| crystal | space group | theory | result |
|---|---|---|---|
| ScZr3C2S2 | P3m1 | r2SCAN | shear modulus 118 GPa; Young's modulus 284 GPa; Poisson ratio 0.21; density 5.46 g/cm³; hydrostatic bulk modulus 162 GPa; universal anisotropy index 0.02 |
| SrGe₂I₆ | C2/m, no. 12 | r2SCAN+rVV10 | mean Bader basin volume (Sr) 20.0 Å³; mean Bader basin volume (Ge) 19.6 Å³; mean Bader basin volume (I) 48.3 Å³ |
| Mn2Co2IrPtAl2 | P-4m2 | r2SCAN | sizes of spin moments (with spin-orbit coupling, Mn) 3.41 μB; sizes of spin moments (with spin-orbit coupling, Co) 1.35 μB; sizes of spin moments (with spin-orbit coupling, Pt) 0.21 μB; net spin moment (with spin-orbit coupling) 9.22 μB per formula unit |
| SrIr₂Al₉ | P6/mmm, no. 191 | r2SCAN | interband ε2 (0.5 eV) 8.5; interband ε2 (0.75 eV) 5.2; interband ε2 (1 eV) 12; interband ε2 (1.25 eV) 18; interband ε2 (1.5 eV) 16; interband ε2 (2 eV) 30 |